DFT results

Calculations on the etch step (*O)2SiF2 + CF4(g) → (*O)SiF3 + *OCF3 (CF4 breaking the Si-O back bond; once the site has reacted with 1 HF) on non-crystalline SiO₂ bearing 4.1 fluorine atoms per nm² (reacting Si: initial d(Si-F) = 1.56, 1.57 Å, d(Si-O) = 1.60, 1.60 Å, 1.60 Å bond broken, 1.45 nm² supercell) with r2SCAN+rVV10 (remark: this method missed its lab check on barriers; one patch of a glass that a learned potential made; one site of one small amorphous model; the surface is metastable, as it has a lower form) yield an E_a (from the adsorbed state) of 3.10 eV, a transition-state energy relative to the separated reactants of 2.78 eV, an E_a,rev of 3.14 eV and an overall activation energy (maximum energy increase from any state to any subsequent state) of 3.10 eV.